Relaxed structures from a DFT study of interstitial Na at the Te core of the Frank partial of interstitial type in CdTe (F-43m)

They can include metastable forms and reference structures, such as a clean host or a free molecule. Learned potentials proposed many of the starting structures, and made any amorphous part.

The defect in the dipole's cell (Cd312NaTe312, charge +1), relaxed in r2SCAN:
625
Lattice="24.1519 -24.6526 0.0031 23.9229 24.6526 -0.1369 0 0 18.5481" pbc="T T T"
Te 22.636 -0.461 -0.052
Cd 41.634 2.273 -0.105
Te 33.537 3.313 -0.065
Cd 35.848 5.045 -0.063
Te 19.857 7.133 -0.057
Te 28.034 7.082 -0.082
Cd 22.585 8.008 -0.072
Cd 30.712 8.097 -0.107
Te 22.666 10.857 -0.091
Cd 25.361 11.784 -0.106
Cd 17.405 12.187 -0.071
Te 27.916 -15.619 -0.029
Cd 30.602 -14.76 -0.022
Te 14.673 -12.534 0.003
Te 30.621 -11.946 -0.027
Te 22.627 -11.834 -0.029
Cd 17.239 -11.269 -0.016
Cd 33.388 -11.339 -0.031
Cd 25.295 -10.857 -0.032
Te 33.351 -8.49 -0.029
Te 17.349 -8.417 -0.016
Cd 12.041 -8.179 0.016
Te 25.336 -8.017 -0.033
Cd 36.129 -7.944 -0.017
Cd 19.932 -7.189 -0.033
Cd 28.038 -7.111 -0.03
Te 12.22 -5.344 0.04
Cd 6.75 -5.123 0.006
Te 36.08 -5.069 0.024
Te 19.969 -4.325 -0.042
Te 28.102 -4.262 -0.028
Cd 30.844 -3.428 -0.02
Cd 22.645 -3.321 -0.033
Te 6.702 -2.301 -0.007
Te 30.861 -0.543 0.01
Cd 33.59 0.35 -0.012
Cd 25.357 0.456 -0.029
Te 17.009 3.327 0.025
Te 25.3 3.308 -0.043
Cd 28.028 4.226 -0.049
Cd 19.743 4.255 -0.033
Te 11.846 8.552 0.024
Cd 14.684 8.776 -0.026
Te 14.626 11.641 -0.037
Cd 11.808 5.796 0.287
Cd 37.725 1.985 1.071
Cd 40.495 -1.377 2.008
Cd 13.592 -0.986 2.032
Te 8.06 1.549 2.003
Te 43.115 -2.348 2.109
Cd 45.482 2.388 2.128
Cd 39.949 5.762 2.149
Cd 24.12 23.217 2.144
Te 40.234 -5.81 2.183
Cd 42.985 -5.153 2.168
Te 15.993 -4.684 2.226
Cd 8.021 -1.245 2.223
Te 18.572 -0.551 2.199
Te 40.332 1.406 2.206
Cd 5.35 2.389 2.174
Te 12.842 4.103 2.235
Cd 32.131 4.273 2.248
Te 37.388 4.515 2.235
Te 23.95 7.072 2.25
Te 32.094 7.176 2.211
Cd 26.66 8.009 2.236
Cd 34.55 8.676 2.158
Te 26.718 10.858 2.213
Te 18.634 11.068 2.248
Te 34.676 11.525 2.181
Cd 21.366 11.858 2.229
Cd 29.385 11.88 2.198
Te 21.401 14.693 2.203
Te 29.446 14.735 2.184
Cd 24.092 15.592 2.193
Cd 32.029 15.946 2.18
Cd 16.08 16.03 2.218
Te 24.096 18.424 2.167
Cd 26.746 19.401 2.172
Te 24.193 -23.266 2.269
Te 29.193 -19.452 2.271
Te 21.38 -19.449 2.29
Cd 24.001 -18.429 2.286
Te 15.998 -16.073 2.308
Te 31.911 -15.75 2.284
Te 23.952 -15.603 2.289
Cd 18.595 -14.912 2.294
Cd 26.605 -14.638 2.285
Te 34.678 -12.343 2.313
Te 18.645 -12.077 2.296
Cd 13.278 -11.765 2.325
Te 26.625 -11.81 2.289
Cd 21.257 -10.939 2.289
Cd 29.323 -10.932 2.288
Te 37.421 -9.045 2.296
Te 21.306 -8.089 2.287
Te 29.358 -8.099 2.289
Cd 15.933 -7.551 2.269
Cd 32.109 -7.362 2.287
Cd 23.978 -7.093 2.287
Te 8.214 -5.871 2.3
Cd 10.788 -4.623 2.344
Te 32.139 -4.495 2.299
Te 24.028 -4.241 2.281
Cd 18.569 -3.448 2.278
Cd 26.737 -3.321 2.291
Te 2.838 -2.415 2.313
Te 34.89 -0.885 2.349
Te 26.75 -0.467 2.292
Cd 29.479 0.431 2.324
Cd 21.268 0.475 2.264
Te 21.15 3.329 2.291
Te 29.43 3.295 2.271
Cd 23.899 4.223 2.278
Cd 15.629 4.581 2.264
Cd 7.681 6.098 2.277
Te 15.831 7.495 2.279
Cd 18.586 8.215 2.26
Cd 13.333 12.748 2.278
Te 13.418 -8.92 2.353
Cd 34.922 -3.821 2.359
Te 10.856 -1.767 2.447
Cd 10.519 9.492 2.363
Cd 37.076 0.025 3.987
Te 39.049 -2.05 4.335
Cd 44.383 -1.421 4.437
Cd 11.772 5.513 4.416
Cd 25.488 -22.247 4.54
Cd 38.909 -4.835 4.501
Cd 17.243 0.312 4.505
Te 3.989 1.426 4.471
Te 44.276 1.386 4.454
Cd 8.932 2.393 4.515
Te 41.378 5.073 4.476
Te 35.95 7.909 4.476
Cd 30.713 8.098 4.53
Cd 38.48 9.264 4.49
Te 22.668 10.85 4.546
Te 30.752 10.973 4.517
Cd 25.363 11.786 4.531
Cd 33.284 12.313 4.502
Te 25.418 14.631 4.509
Te 17.365 14.994 4.539
Cd 28.08 15.627 4.502
Cd 20.11 15.699 4.519
Te 20.121 18.516 4.486
Te 28.099 18.47 4.48
Cd 22.802 19.405 4.487
Te 22.858 22.233 4.458
Te 25.293 -19.422 4.595
Cd 20.065 -18.528 4.613
Cd 27.924 -18.446 4.591
Te 19.994 -15.714 4.615
Te 27.912 -15.628 4.597
Cd 30.59 -14.757 4.58
Cd 22.623 -14.662 4.608
Te 14.685 -12.544 4.631
Te 30.619 -11.943 4.605
Te 22.625 -11.829 4.611
Cd 17.239 -11.251 4.604
Cd 33.379 -11.305 4.63
Cd 25.294 -10.856 4.608
Te 9.491 -9.494 4.642
Te 33.351 -8.467 4.614
Te 17.334 -8.397 4.585
Te 25.336 -8.015 4.608
Cd 36.133 -7.94 4.62
Cd 19.928 -7.197 4.606
Cd 28.04 -7.111 4.61
Cd 6.784 -5.088 4.596
Te 19.974 -4.328 4.59
Te 28.1 -4.262 4.613
Cd 14.668 -3.998 4.623
Cd 30.843 -3.432 4.617
Cd 22.652 -3.322 4.596
Te 6.839 -2.253 4.577
Cd 4.144 -1.393 4.601
Te 14.643 -1.095 4.589
Te 22.635 -0.463 4.591
Te 30.856 -0.546 4.649
Cd 33.585 0.35 4.628
Cd 25.358 0.454 4.609
Cd 41.622 2.273 4.555
Te 16.927 3.317 4.611
Te 25.307 3.305 4.594
Te 33.537 3.314 4.571
Cd 19.721 4.234 4.609
Cd 28.034 4.226 4.588
Cd 35.844 5.052 4.574
Te 8.972 5.182 4.608
Te 19.844 7.115 4.583
Te 28.035 7.082 4.554
Cd 22.579 7.998 4.569
Te 11.828 8.341 4.622
Cd 14.631 8.761 4.553
Te 14.593 11.616 4.599
Cd 17.376 12.166 4.559
Cd 12.015 -8.138 4.67
Te 12.111 -5.29 4.745
Te 36.083 -5.065 4.662
Te 11.694 1.757 4.944
Cd 11.52 -1.119 5.066
Cd 37.709 1.993 5.666
Cd 40.486 -1.378 6.653
Na 14.719 1.3 6.653
Te 40.227 -5.812 6.82
Cd 42.977 -5.154 6.806
Te 43.105 -2.349 6.754
Te 7.665 1.377 6.779
Te 40.298 1.403 6.85
Cd 45.549 2.38 6.751
Cd 39.941 5.768 6.788
Te 32.092 7.174 6.848
Cd 34.549 8.669 6.799
Te 34.676 11.517 6.818
Cd 29.383 11.878 6.835
Te 21.405 14.694 6.836
Te 29.438 14.734 6.824
Cd 24.097 15.593 6.825
Cd 32.015 15.954 6.819
Te 24.114 18.426 6.799
Cd 26.768 19.406 6.796
Cd 24.143 23.233 6.756
Te 24.272 -23.248 6.882
Te 21.388 -19.458 6.924
Te 29.193 -19.417 6.921
Cd 24.004 -18.431 6.911
Te 15.993 -16.067 6.949
Te 31.892 -15.702 6.914
Te 23.96 -15.606 6.922
Cd 18.587 -14.898 6.928
Cd 26.617 -14.646 6.92
Te 34.682 -12.39 6.928
Te 18.632 -12.061 6.929
Cd 13.282 -11.787 6.948
Te 26.627 -11.816 6.924
Cd 21.251 -10.937 6.929
Cd 29.325 -10.939 6.926
Te 37.416 -9.051 6.933
Te 21.3 -8.087 6.927
Te 29.361 -8.103 6.927
Cd 15.967 -7.635 6.933
Cd 32.11 -7.351 6.935
Cd 23.973 -7.089 6.924
Te 8.152 -5.862 6.947
Te 16.096 -4.769 6.911
Te 32.144 -4.487 6.938
Te 24.017 -4.237 6.923
Cd 18.618 -3.405 6.911
Cd 26.729 -3.322 6.93
Te 2.864 -2.407 6.9
Te 18.555 -0.514 6.905
Te 26.743 -0.468 6.934
Cd 21.26 0.471 6.908
Cd 5.045 2.424 6.865
Te 21.152 3.327 6.919
Te 29.43 3.293 6.909
Cd 23.902 4.224 6.908
Cd 32.131 4.271 6.886
Te 37.385 4.509 6.869
Cd 7.682 6.165 6.907
Te 23.951 7.072 6.887
Te 15.807 7.547 6.917
Cd 26.662 8.009 6.872
Cd 18.605 8.228 6.901
Cd 10.522 9.426 6.919
Te 26.716 10.858 6.851
Te 18.63 11.075 6.882
Cd 21.368 11.859 6.862
Cd 13.326 12.745 6.924
Cd 16.075 16.027 6.855
Te 13.428 -8.945 6.965
Cd 34.928 -3.811 6.997
Cd 8.098 -1.438 6.962
Te 34.907 -0.873 6.984
Cd 29.473 0.428 6.962
Cd 15.96 4.674 6.988
Cd 10.671 -4.534 7.083
Te 12.985 4.761 7.083
Te 10.783 -1.758 7.599
Te 11.877 2.236 7.656
Cd 37.077 0.037 8.652
Te 14.627 -0.967 8.867
Cd 8.932 2.571 8.904
Te 39.041 -2.055 8.978
Cd 38.907 -4.84 9.142
Cd 44.406 -1.422 9.067
Te 44.295 1.386 9.064
Te 41.383 5.073 9.106
Te 35.953 7.904 9.114
Cd 38.475 9.274 9.133
Cd 33.282 12.313 9.136
Te 25.407 14.625 9.148
Cd 28.068 15.614 9.143
Te 20.133 18.527 9.119
Te 28.066 18.453 9.129
Cd 22.815 19.415 9.113
Te 22.887 22.242 9.078
Cd 25.436 -22.236 9.24
Te 25.277 -19.412 9.237
Cd 20.069 -18.525 9.242
Cd 27.908 -18.437 9.239
Te 19.993 -15.712 9.243
Te 27.916 -15.621 9.243
Cd 22.624 -14.667 9.239
Te 30.621 -11.944 9.247
Te 22.627 -11.833 9.243
Cd 33.388 -11.34 9.25
Cd 25.295 -10.857 9.241
Te 33.352 -8.491 9.246
Te 25.335 -8.017 9.241
Cd 19.93 -7.182 9.246
Cd 28.038 -7.112 9.243
Te 19.964 -4.314 9.248
Te 28.1 -4.263 9.246
Cd 14.657 -3.864 9.151
Cd 22.645 -3.321 9.246
Te 22.622 -0.461 9.24
Cd 25.347 0.454 9.25
Te 3.921 1.419 9.226
Cd 41.641 2.274 9.166
Te 25.301 3.306 9.229
Te 33.537 3.312 9.209
Cd 19.741 4.244 9.242
Cd 28.03 4.225 9.224
Cd 35.849 5.044 9.212
Te 9.043 5.3 9.224
Te 19.851 7.124 9.22
Te 28.033 7.081 9.191
Cd 22.582 8.004 9.206
Cd 30.711 8.097 9.167
Te 22.664 10.853 9.184
Te 30.751 10.972 9.153
Te 14.625 11.65 9.239
Cd 25.36 11.782 9.17
Cd 17.407 12.189 9.207
Te 17.379 15.015 9.174
Cd 20.126 15.71 9.155
Cd 30.6 -14.757 9.253
Te 14.673 -12.534 9.277
Cd 17.239 -11.27 9.259
Te 9.492 -9.496 9.27
Te 17.349 -8.417 9.262
Cd 12.041 -8.194 9.295
Cd 36.129 -7.944 9.259
Te 12.194 -5.356 9.322
Cd 6.75 -5.125 9.283
Te 36.08 -5.07 9.298
Cd 30.843 -3.429 9.254
Te 6.706 -2.301 9.258
Cd 4.04 -1.4 9.251
Te 30.858 -0.545 9.283
Cd 17.154 0.261 9.308
Cd 33.588 0.349 9.262
Te 16.988 3.306 9.277
Te 11.835 8.558 9.303
Cd 14.671 8.791 9.281
Cd 11.824 5.805 9.585
Cd 37.728 1.984 10.347
Cd 40.497 -1.376 11.281
Cd 42.986 -5.152 11.441
Te 43.117 -2.347 11.381
Cd 13.606 -0.997 11.371
Te 7.994 1.522 11.358
Cd 45.485 2.388 11.399
Cd 39.95 5.762 11.422
Cd 34.55 8.675 11.432
Te 24.096 18.425 11.44
Cd 26.746 19.402 11.446
Cd 24.119 23.219 11.416
Te 24.197 -23.264 11.539
Te 29.185 -19.447 11.546
Te 40.235 -5.81 11.457
Te 16.003 -4.69 11.518
Cd 8.025 -1.282 11.501
Te 40.337 1.407 11.477
Cd 5.295 2.391 11.484
Te 29.43 3.295 11.545
Te 12.845 4.096 11.508
Cd 23.901 4.224 11.549
Cd 32.131 4.273 11.522
Te 37.39 4.514 11.509
Cd 15.631 4.587 11.547
Te 23.951 7.073 11.525
Te 32.094 7.176 11.485
Cd 26.661 8.01 11.51
Cd 18.586 8.218 11.54
Te 26.718 10.859 11.487
Te 18.634 11.071 11.523
Te 34.676 11.524 11.455
Cd 21.366 11.86 11.504
Cd 29.386 11.88 11.472
Te 21.401 14.694 11.477
Te 29.446 14.736 11.459
Cd 24.092 15.593 11.467
Cd 32.03 15.947 11.458
Cd 16.08 16.029 11.493
Te 21.378 -19.449 11.563
Cd 23.999 -18.429 11.559
Te 15.999 -16.073 11.582
Te 31.908 -15.736 11.565
Te 23.952 -15.604 11.56
Cd 18.596 -14.912 11.568
Cd 26.606 -14.638 11.557
Te 34.678 -12.347 11.592
Te 18.645 -12.076 11.573
Cd 13.278 -11.768 11.601
Te 26.626 -11.81 11.561
Cd 21.257 -10.938 11.562
Cd 29.324 -10.933 11.564
Te 37.421 -9.045 11.572
Te 13.42 -8.923 11.631
Te 21.306 -8.089 11.561
Te 29.358 -8.099 11.563
Cd 15.937 -7.557 11.554
Cd 32.11 -7.362 11.562
Cd 23.977 -7.092 11.562
Te 8.212 -5.871 11.578
Cd 10.783 -4.615 11.645
Te 32.139 -4.496 11.572
Te 24.027 -4.241 11.558
Cd 34.922 -3.822 11.633
Cd 18.568 -3.428 11.573
Cd 26.736 -3.322 11.566
Te 2.837 -2.413 11.582
Te 34.89 -0.886 11.622
Te 18.548 -0.533 11.618
Te 26.749 -0.468 11.567
Cd 29.478 0.431 11.597
Cd 21.249 0.475 11.563
Te 21.154 3.331 11.561
Cd 7.668 6.115 11.561
Te 15.83 7.5 11.558
Cd 13.332 12.748 11.561
Te 10.853 -1.766 11.732
Cd 10.521 9.487 11.658
Cd 37.076 0.025 13.26
Te 39.05 -2.05 13.608
Cd 44.384 -1.421 13.711
Te 44.279 1.386 13.727
Cd 11.767 5.476 13.716
Te 35.95 7.909 13.75
Te 22.859 22.234 13.731
Cd 25.469 -22.245 13.825
Cd 38.91 -4.834 13.775
Te 3.965 1.423 13.78
Cd 41.625 2.273 13.828
Te 33.537 3.314 13.845
Cd 35.845 5.053 13.847
Te 41.378 5.073 13.751
Te 28.036 7.083 13.828
Cd 22.586 8.008 13.845
Cd 30.714 8.099 13.803
Cd 38.48 9.263 13.765
Te 22.671 10.858 13.821
Te 30.753 10.973 13.791
Cd 25.366 11.789 13.806
Cd 17.371 12.161 13.838
Cd 33.285 12.315 13.776
Te 25.417 14.632 13.783
Te 17.363 14.991 13.813
Cd 28.079 15.626 13.777
Cd 20.108 15.698 13.794
Te 20.12 18.515 13.76
Te 28.094 18.467 13.755
Cd 22.801 19.405 13.76
Te 25.288 -19.42 13.87
Cd 20.065 -18.528 13.888
Cd 27.919 -18.441 13.867
Te 19.995 -15.715 13.889
Te 27.909 -15.623 13.872
Cd 30.588 -14.756 13.867
Cd 22.624 -14.664 13.881
Te 14.686 -12.545 13.907
Te 30.619 -11.941 13.882
Te 22.626 -11.831 13.882
Cd 17.239 -11.25 13.882
Cd 33.38 -11.306 13.908
Cd 25.295 -10.857 13.882
Te 9.494 -9.493 13.917
Te 33.351 -8.467 13.889
Te 17.335 -8.397 13.869
Cd 12.017 -8.131 13.946
Te 25.337 -8.017 13.881
Cd 36.133 -7.94 13.896
Cd 19.929 -7.197 13.882
Cd 28.041 -7.112 13.884
Cd 6.78 -5.097 13.878
Te 36.084 -5.065 13.936
Te 19.976 -4.332 13.873
Te 28.101 -4.263 13.886
Cd 14.673 -3.932 13.901
Cd 30.844 -3.431 13.89
Cd 22.649 -3.32 13.873
Te 6.822 -2.264 13.853
Cd 4.134 -1.396 13.877
Te 14.574 -1.068 13.939
Te 22.64 -0.461 13.874
Te 30.858 -0.545 13.921
Cd 17.09 0.42 13.904
Cd 33.586 0.35 13.901
Cd 25.359 0.456 13.884
Cd 8.945 2.379 13.851
Te 25.306 3.307 13.867
Te 16.962 3.367 13.857
Cd 28.033 4.227 13.862
Cd 19.724 4.255 13.874
Te 8.96 5.176 13.876
Te 19.855 7.133 13.858
Te 11.831 8.315 13.901
Cd 14.637 8.743 13.862
Te 14.59 11.604 13.876
Te 12.129 -5.288 14.023
Te 11.687 1.758 14.211
Cd 11.541 -1.101 14.361
Cd 37.71 1.993 14.938
Cd 40.487 -1.378 15.926
Te 43.106 -2.349 16.028
Cd 45.54 2.38 16.03
Cd 24.139 23.232 16.033
Te 40.227 -5.813 16.093
Cd 42.977 -5.154 16.08
Te 7.648 1.385 16.094
Te 40.299 1.403 16.122
Te 37.385 4.508 16.142
Cd 39.94 5.766 16.063
Te 32.092 7.175 16.122
Cd 26.664 8.01 16.146
Cd 34.549 8.671 16.072
Te 26.718 10.858 16.125
Te 34.677 11.518 16.092
Cd 21.362 11.856 16.136
Cd 29.385 11.878 16.109
Te 21.402 14.692 16.11
Te 29.439 14.732 16.098
Cd 24.094 15.592 16.1
Cd 16.074 16.026 16.129
Cd 32.016 15.953 16.094
Te 24.11 18.424 16.074
Cd 26.763 19.403 16.073
Te 24.261 -23.249 16.167
Te 21.386 -19.458 16.199
Te 29.194 -19.403 16.195
Cd 24.002 -18.431 16.188
Te 15.993 -16.068 16.224
Te 31.897 -15.708 16.192
Te 23.958 -15.606 16.197
Cd 18.587 -14.901 16.202
Cd 26.615 -14.645 16.197
Te 34.684 -12.396 16.201
Te 18.634 -12.064 16.204
Cd 13.282 -11.785 16.223
Te 26.627 -11.815 16.199
Cd 21.253 -10.943 16.202
Cd 29.324 -10.938 16.202
Te 37.416 -9.054 16.208
Te 13.43 -8.944 16.24
Te 21.305 -8.094 16.199
Te 29.361 -8.102 16.202
Cd 15.962 -7.613 16.211
Cd 32.109 -7.35 16.209
Cd 23.975 -7.09 16.197
Te 8.155 -5.867 16.224
Te 16.082 -4.755 16.194
Te 32.144 -4.486 16.212
Te 24.021 -4.239 16.196
Cd 18.6 -3.393 16.182
Cd 26.73 -3.322 16.203
Te 2.858 -2.41 16.178
Cd 8.072 -1.425 16.23
Te 18.548 -0.511 16.178
Te 26.751 -0.468 16.205
Cd 29.479 0.43 16.235
Cd 21.239 0.476 16.18
Cd 5.042 2.444 16.161
Te 21.151 3.335 16.189
Te 29.43 3.295 16.183
Cd 23.897 4.223 16.183
Cd 32.131 4.272 16.16
Cd 15.899 4.549 16.25
Cd 7.697 6.157 16.187
Te 23.956 7.073 16.161
Te 15.805 7.492 16.192
Cd 18.58 8.215 16.174
Cd 10.528 9.417 16.191
Te 18.627 11.067 16.156
Cd 13.329 12.74 16.199
Cd 34.928 -3.81 16.27
Te 34.907 -0.872 16.257
Cd 10.677 -4.537 16.355
Te 12.97 4.718 16.37
Te 10.747 -1.765 16.875
Te 12.001 2.137 16.916
Cd 37.079 0.037 17.923
Te 14.54 -0.911 18.063
Cd 9.203 2.524 18.076
Te 39.042 -2.055 18.251
Cd 44.404 -1.423 18.343
Te 44.288 1.385 18.343
Cd 38.907 -4.84 18.416
Cd 14.656 -3.758 18.418
Te 41.381 5.072 18.381
Te 35.953 7.905 18.388
Cd 38.475 9.274 18.407
Te 30.753 10.972 18.428
Cd 33.284 12.314 18.41
Te 25.407 14.626 18.422
Te 17.379 15.013 18.449
Cd 28.068 15.614 18.416
Cd 20.125 15.709 18.429
Te 20.131 18.525 18.394
Te 28.066 18.452 18.403
Cd 22.813 19.413 18.389
Te 22.885 22.241 18.355
Cd 25.431 -22.232 18.521
Te 25.28 -19.41 18.512
Cd 20.068 -18.526 18.517
Cd 27.912 -18.435 18.516
Te 19.993 -15.713 18.518
Cd 22.623 -14.667 18.515
Te 9.497 -9.495 18.544
Cd 4.039 -1.403 18.527
Cd 17.046 0.329 18.484
Te 3.913 1.416 18.507
Te 9.042 5.259 18.494
